DFT results

SiO<sub>2</sub>(101) (α-cristobalite, 4.9 single silanols/nm²), band of the Si-O stretch of OH bonded to Si (mixed with the motion of the slab's own bonds; bend of OH bonded to Si; the lower in wavenumber of 2 such; one mode per cell) at the reacting site before the step Zn-O-H* + Hf(NMe2)4 → Zn-O-Hf(NMe2)3* + HNMe2 (earlier: ZnMe2 binds at O-H and loses Me as CH4, then H2O replaces the grafted group's Me with OH, releasing CH4), cell area 1.6 nm²
functional: PBEsol
remark: not checked against measurements; rough, from few k-points
absolute IR intensity A per cell (E ∥ surface, both directions summed): 130 km/mol